Relaxed structures from a DFT study of the gas-phase protolysis GaF3 + H2O2 → Ga(OOH)F2 + HF

They can include metastable forms and fragments. Learned potentials proposed many of the starting structures.

A free molecule (2 F, 1 Ga, 1 H and 2 O atoms, singlet), relaxed in ωB97X-D3(BJ):
6
pbc="F F F"
Ga 0.098 0.688 -0.329
F 1.51 1.692 -0.367
F -0.769 0.391 -1.809
O -0.611 0.058 1.231
O 0.223 -1.084 0.751
H -0.451 -1.745 0.522

The reactants' complex (3 F, 1 Ga, 2 H and 2 O atoms, singlet), relaxed in ωB97X-D3(BJ):
8
pbc="F F F"
Ga -0.435 0.47 0.885
F -2.101 0.96 0.902
F 0.723 1.56 0.094
F 0.203 -0.575 2.135
O 0.533 -0.363 -1.735
H 0.864 0.483 -1.349
O -0.18 -0.907 -0.623
H 0.394 -1.628 -0.309
